Simulation summary

compound & symmetry & case & functional & remark & surface energy [J/m^2] \\
\hline
BaSbAs(11$\bar{2}$0) surface & No. 156 & 12.0 Å thick & hybrid DFT (HSE06) & doubtful: it includes the strain energy of another functional's geometry & 0.23 \\
KGeO$_{6}$I(11$\bar{2}$0) surface & No. 149 & 5.0 Å thick & TM & doubtful: it includes the strain energy of another functional's geometry & 0.88 \\
Al$_{5}$Ni$_{2}$Pt$_{2}$Ru(110) surface & No. 99 & 6.4 Å thick & hybrid DFT (HSE06) & doubtful: it includes the strain energy of another functional's geometry & 1.64 \\
Mg2Y & I41/amd & (001) surface, 13.8 Å film & SevenNet-0 (machine-learned potential) & - & 0.65 \\
ZnRu$_{4}$Hf$_{5}$(110) surface & No. 123 & 9.1 Å thick & r2SCAN+SOC & doubtful: it includes the strain energy of another functional's geometry & 2.33 \\
InTi$_{4}$GeN$_{2}$(11$\bar{2}$0) surface & No. 187 & 6.0 Å thick & r2SCAN+SOC & doubtful: it includes the strain energy of another functional's geometry & 1.89 \\
AlZn$_{2}$Cu(100) surface & No. 139 & 3.8 Å thick & rev-vdW-DF2 & doubtful: it includes the strain energy of another functional's geometry & 1.15 \\
GaZr$_{2}$C(11$\bar{2}$0) surface & No. 160 & 9.9 Å thick & PET-OMat-S (machine-learned potential) & - & 1.63 \\
FeRh2In & Fm-3m & (110) surface, 4.4 Å film & MACE-MPA-0 (machine-learned potential) & - & 1.33 \\
BiRuAs(001) surface & No. 14 & 9.0 Å thick & DFT (PBEsol) & - & 1.05 \\
WMg$_{3}$O$_{6}$(010) surface & No. 14 & 10.6 Å thick & DFT (PBEsol) & - & 1.23 \\
W$_{2}$Nb(100) surface & No. 65 & 9.5 Å thick & DFT (r2SCAN) & - & 3.79 \\